DFT results

[DFT (r2SCAN)] hexagonal TaB₂, tantalum-site cerium, 12.5% Ce: lattice parameter a = 3.110 angstrom, lattice parameter c = 3.417 angstrom, average bond length at the dopant site (12 nearest neighbors) = 2.535 angstrom, relative variation of the volume per atom = 4.708 %
[DFT (r2SCAN)] CdHg5Te6 (space group Pm): lattice parameter a = 8.049 angstrom, b-axis lattice constant = 4.655 angstrom, lattice parameter c = 11.39 angstrom